Computed values

OH-terminated α-cristobalite SiO$_{2}$(101) with 4.9 OH nm⁻² as single silanols, reaction O-WF5* + iPrOH → O-WF4(OiPr)* + HF (co-reactant's ligand exchange; following O-H* + WF6 → O-WF5* + HF; the grafted W is bonded to one O of the surface), periodic cell with a 1.63 nm² cross section by HSE06-D3(BJ)//r2SCAN+rVV10 (remark: r2SCAN+rVV10 missed its lab check on barriers) => activation barrier (from the adsorbed state) 1.13 eV, transition-state energy (relative to the separated reactants) 0.18 eV, reverse barrier (from the adsorbed products) 0.84 eV